{"compound": "NiRu2Mo3", "space_group": "P-6m2", "system": "Vac_Mo^0 (next to 6 Mo, 3 Ni and 3 Ru), 54 atoms per supercell, pure elements as reference", "method": "r²SCAN", "remark": "doubtful", "formation energy [eV]": 2.1}
{"compound": "K2SCl4Br2", "space_group": "I4/m", "method": "SevenNet-l3i5 (machine-learned potential)", "volume [Å³ per atom]": 30}
{"compound": "WMo3ReS10", "space_group": "Cm", "system": "sheet, 2 layers", "method": "r2SCAN+D3(BJ)", "calculated band gap [eV]": 0.0}
{"compound": "Al3Ga4InN8", "space_group": "Cm", "system": "Vac_Al^0 (site 2 of 3), 32 atoms per supercell, pure elements as reference", "method": "HSE06", "formation energy [eV]": 9.5}
{"compound": "VZrHfS6", "space_group": "P312", "system": "two-dimensional crystal, 1-layer slab", "method": "r2SCAN+D3(BJ)", "work function [eV]": 6.3}
{"compound": "ZnHgBe2Te4", "space_group": "P3m1", "system": "(11-20) slab, d_slab = 10.4 Å", "method": "HISS", "calculated smallest direct gap [eV]": 2.466}
{"compound": "MgCd2Se3", "space_group": "P3m1", "method": "PBEsol", "volume [Å³ per atom]": 28}
{"compound": "In3Sc2La", "space_group": "P4/mmm", "system": "Ta_Sc, 1-in-8 replacement", "method": "vdW-DF-cx", "density of states within about 0.4 eV of the Fermi level [states/eV per atom]": 0.855}